Simulation summary

rhombohedral Pd3TeSe5 (R3) was studied in MACE-MPA-0 (machine-learned potential), where its ΔHf equals -0.29 eV per atom. tetragonal zinc indium selenide (ZnIn2Se4) (P-42m) was studied in DFT-PBEsol, where its ΔHf equals -0.56 eV per atom. Cd3SnS4 (P4/mmm) was studied in PET-OMAD-S (machine-learned potential), where its ΔHf equals -0.52 eV per atom. MgTiIrZn (F-43m) was studied in r2SCAN+rVV10, where its ΔHf equals -0.51 eV per atom. GePb4C (Cm) was studied in DFT-r2SCAN, where its ΔHf equals 0.54 eV per atom. Within DFT-HSE06, tetragonal Ca2RhAuN (P4/mmm) is found to have a ΔHf of -0.70 eV per atom. Within DFT (LDA), monoclinic BaGaTaO5 (C2/c) (remark: doubtful: it includes the strain energy of another functional's geometry) is found to have a ΔHf of -3.03 eV per atom. Within DFT-HSE06, tetragonal InAl3P2Sb2 (P-4m2) is found to have a ΔHf of -0.37 eV per atom. rhombohedral Ag2CdSnBr6 (R3) was studied in DFT-PBEsol, where its ΔHf equals -0.70 eV per atom. Fr2CdTe2 (Ibam) was studied in rev-vdW-DF2 (remark: doubtful: it includes the strain energy of another functional's geometry), where its ΔHf equals -0.85 eV per atom. Within RPA@r2SCAN, RbNaZn2As2 (P-3m1) is found to have a ΔHf of -0.56 eV per atom. Within DFT-r2SCAN, tetragonal WRu2Cu (P4/mmm) is found to have a ΔHf of 0.24 eV per atom. Within MACE-MPA-0 (machine-learned potential), Zr2MnZn3 (R-3m) is found to have a ΔHf of -0.22 eV per atom. Experimentally, CdAg (Pm-3m) has a formation enthalpy of -10.9 kJ/mol (298 K). Within PET-OMat-S (machine-learned potential), rhombohedral CdAg (R-3m) is found to have a ΔHf of -0.05 eV per atom. Within DFT-r2SCAN, Na2ThSnS4 (P2/m) is found to have a ΔHf of -1.54 eV per atom. monoclinic SnTi2Se6 (C2/m) was studied in revTPSS (remark: doubtful: it includes the strain energy of another functional's geometry), where its ΔHf equals -0.89 eV per atom.